Crystal  Space group  Case  Functional  Remark  Maximum local spin moment [μ_B]
LiH3NI  P21  neutral H vacancy (site 1 of 3), 24-atom cell  TASK  doubtful: differences from other cells or methods may come from unequal k-meshes, smearings or other settings  0.694